ordered In₀.₇₅Ga₀.₂₅Sb in I4̄2m, no. 121; r²SCAN+rVV10; net spin moment: 0.00 μB/atom
B4 Cr5 in Immm, no. 71; r²SCAN; largest site-resolved magnetic moment: 1.74 μ_B; saturation magnetization: 0.06 T; absolute spin polarisation at the Fermi level: 13 %
Ag1 As1 Cu2 S4 in I4̄, no. 82; HSE06; calculated direct band gap: 0.87 eV
Co1 Ge1 Ni4 O8 in F4̄3m, no. 216; r²SCAN+U; volume per atom: 9.9 Å³ per atom
C1 Ge1 Mn2 in P6₃/mmc, no. 194, j: 0.55, double counting: fixed, bands: pbesol, kelvin: 600; PBEsol+DMFT at 600 K with J = 0.55 eV and a fixed double counting; share of the density of states projected onto magnetic ions at the poorer gap edge in dynamical mean-field theory (0 if there is no gap or a wide band sets it): 0.00 %
CaAgSe2 in R3m; r²SCAN; E_f: -1.19 eV atom⁻¹
rutile-type ZrO2 in P42/mnm; r²SCAN+rVV10; net spin moment: 0.00 μB/atom
Ge1 H3 N2 Na1 O3 Rb4 in P1̄, no. 2; G0W0 with the Bethe-Salpeter equation (from r²SCAN); calculated optical gap E_opt from G_0W_0 plus the Bethe-Salpeter equation: 3.58 eV; lowest zero-momentum exciton energy E_X (G0W0/BSE): 3.58 eV; calculated excitonic binding energy entering the optical bandgap: 0.86 eV
Cr9 Te1 in P3̄m1, no. 164; r²SCAN+rVV10; E_f: 0.02 eV atom⁻¹
B1 C2 N1 in R3m, no. 160; r²SCAN; net spin moment: 0.00 μB/atom
Cu2 Ge1 O5 in C2/c, no. 15; r²SCAN; ρ: 6.02 g cm⁻³; decomposition energy ΔE_d (compound minus competing phases): 110 meV atom⁻¹; cohesive energy (E_coh): 4.20 eV atom⁻¹
C3 Fe1 Ni3 Tb4 in Ama2, no. 40; r²SCAN; ρ: 8.36 g cm⁻³; decomposition energy ΔE_d (compound minus competing phases): 91 meV atom⁻¹; DOS(E_F): 0.42 per eV per atom